1. Si dangling bond (backed by two O and one Si) with added SH near the interface of SiO2 on Si(110), 1.4 Å into the amorphous SiO2 from interface 1: r2SCAN (remark: one site in one model; the site was built around H, so may be tight; a lower structure may be missing; not checked against measurements) BE relative to a free SH radical (positive = bound), charge state 0 initial and final 3.11 eV, binding energy (positive if bound) relative to a free SH radical (Fermi level at the VBM of Si) 2.82 eV, binding energy (positive if bound) relative to a free SH radical (Fermi level at mid-gap of Si) 3.11 eV, binding energy (positive if bound) relative to a free SH radical (Fermi level at the CBM of Si) 3.11 eV
2. Si dangling bond (backed by three Si) with added SH near the interface of HfO2 on Si(001), 0.6 Å into the Si from interface 1, the upper (001) face of Si against HfO2: HISS (remark: one site in one model; the site was built around H, so may be tight; a lower structure may be missing; not checked against measurements) BE relative to a free SH radical (positive = bound), charge state 0 initial and final 2.19 eV, binding energy (positive if bound) relative to a free SH radical (Fermi level at mid-gap of Si) 2.19 eV, binding energy (positive if bound) relative to a free SH radical (Fermi level at the CBM of Si) 1.97 eV
3. Si dangling bond (backed by three O) with added SH near the interface of SiO2 on the polar faces of 4H-SiC, 4.6 Å into the amorphous SiO2 from interface 1, the Si face, (0001), of 4H-SiC against SiO2: r2SCAN (remark: one site in one model; the site was built around H, so may be tight; a lower structure may be missing; not checked against measurements) BE relative to a free SH radical (positive = bound), charge state 0 initial and final 3.78 eV, binding energy (positive if bound) relative to a free SH radical (Fermi level at the VBM of 4H-SiC) 2.29 eV, binding energy (positive if bound) relative to a free SH radical (Fermi level at mid-gap of 4H-SiC) 3.59 eV, binding energy (positive if bound) relative to a free SH radical (Fermi level at the CBM of 4H-SiC) 3.78 eV